amorphous SiO2 with 4.1 OH per nm², butanoic acid adsorbed, 1.45 nm² cell by r2SCAN+rVV10 (remark: not checked against measurements; one patch of a glass that a learned potential made; the slab has a lower form) → energy of molecular adsorption, with negative values meaning bound -1.33 eV
amorphous Si3N4 with 4.3 NH2 and 4.3 NH per nm², HfCl4 adsorbed on a full inhibitor layer of acetic acid (bound by AcOH + NH2* → C2H3O2* + NH3; 4.3 per nm²), 1.16 nm² cell by rev-vdW-DF2//r2SCAN+rVV10 (remark: not checked against measurements; one patch of a glass that a learned potential made; the slab has a lower form) → energy of molecular adsorption, with negative values meaning bound -1.51 eV